Computed values

trigonal Ga8P5As3 (P3m1, no. 156) | HSE12 | calculated largest E_g near the Fermi energy 1.988 eV | calculated energy separation between the highest filled and lowest empty states 1.988 eV
MgZn4Se5 (I-4), neutral Se interstitial, 30-atom cell, from the pure elements | LDA (remark: doubtful: it includes the strain energy of another functional's geometry) | ΔE_f 1.51 eV
rhombohedral CaSn2 (R-3m, no. 166) | SevenNet-0 (machine-learned potential) | volume 31.5 A^3/atom
hexagonal Pt2B (P63/mmc, no. 194) | HLE17 | mean density of states in a window of roughly ±0.4 eV centred on E_F 0.395 states/eV per atom
rhombohedral Ca4AgAu2Bi (R-3m, no. 166) | PET-OMat-S (machine-learned potential) | ΔH_f -0.69 eV atom⁻¹
orthorhombic Y2Ir3AuSi4 (C222, no. 21) | rev-vdW-DF2 | mean density of states in a window of roughly ±0.4 eV centred on E_F 0.524 states/eV per atom
rhombohedral CaCu3S3 (R-3, no. 148), Pb substitutional on Ca, 1 in 4 | r²SCAN | mean density of states in a window of roughly ±0.4 eV centred on E_F 0.601 states/eV per atom
orthorhombic CrWTiHf2N5 (Imm2, no. 44) | PBEsol | volume 10.1 A^3/atom
body-centered tetragonal indium, substitutional Nb impurity, 1 in 32 | HSE06 (remark: doubtful: it includes the strain energy of another functional's geometry) | energy of substitution 1.29 eV
hexagonal Co (cobalt) (P6/mmm, no. 191), (10-10)-oriented surface, 11.2 Å film | r²SCAN | magnetic moment per atom 1.80 μB per atom
tetragonal ZrTi2PdO (I4/mcm, no. 140), N substitutional on O, 1 in 6 | MACE-MPA-0 (machine-learned potential) | energy of substitution 1.71 eV
(11-20)-oriented rhombohedral Zn2STe surface (R3m, no. 160), 6.1 Å film | r²SCAN | electron affinity (EA) 3.55 eV
orthorhombic VNbO4 (Pmma, no. 51) | PBEsol | mean density of states in a window of roughly ±0.4 eV centred on E_F 0.335 states/eV per atom | spin polarisation of the electronic states near the Fermi level 64.76 % | Hill-averaged shear modulus G_H 27.01 GPa | Young's modulus (Voigt–Reuss–Hill average) 75.18 GPa | max. atomic spin moment m_s 1.244 Bohr magnetons | ν_VRH 0.391
(001)-oriented tetragonal Ag2Cu7 surface (I4/mmm, no. 139), 15.2 Å film | HSE06 (remark: doubtful: it includes the strain energy of another functional's geometry) | surface formation energy 0.85 J m⁻²
(001)-oriented orthorhombic BiInS3 surface (Pnma, no. 62), 19.5 Å film | r²SCAN+SOC | surface formation energy 0.12 J m⁻²
rhombohedral Yb2Pd3Ir (R-3m, no. 166) | HSE06 (remark: 4f levels left out) | calculated VBM–CBM gap 0.00 eV
CoSn2 (I4/mcm), Al substituting for Co, 1 in 8 | LDA (remark: doubtful: it includes the strain energy of another functional's geometry) | energy of substitution 0.89 eV
TiPdAu (I4mm) | LDA | mean density of states in a window of roughly ±0.2 eV centred on E_F 0.542 states/eV per atom | mean magnitude of the group velocity on the Fermi surface 3.510 10⁵ m/s
rhombohedral ZrTi6Sn4 (R-3m, no. 166), neutral Sn vacancy (10-fold site), 33-atom cell | HSE06 | mean density of states in a window of roughly ±0.4 eV centred on E_F 0.701 states/eV per atom
CuAl2-type diiron boride, Sb substitutional on Fe, 1 in 16 | HISS | mean density of states in a window of roughly ±0.4 eV centred on E_F 0.211 states/eV per atom | spin polarisation of the electronic states near the Fermi level -20.49 % | total spin magnetic moment of the cell 41.04 Bohr magnetons | max. atomic spin moment m_s 3.126 Bohr magnetons
tetragonal ZrTiZnGa (I-4m2, no. 119), vanadium substitutional on Zr, 1 in 8 | r²SCAN | energy of substitution 0.73 eV
chalcopyrite CdSnP2 (I-42d) | LDA | calculated largest E_g near the Fermi energy 0.220 eV | calculated energy separation between the highest filled and lowest empty states 0.220 eV; vs experiment: band gap 1.15 eV (chalcopyrite)
YPtNi (P-62m), (10-10) surface, 17.6 Å film | HSE06 | work function 3.34 eV
BeHgZn2S4 (R3m) | HSE06 | unit cell dimension a 3.801 angstrom | c-axis length 38.06 angstrom | volumetric mass density 4.902 g cm⁻³ | mean nearest-neighbour distance 2.275 angstrom | minimum interatomic distance 2.072 angstrom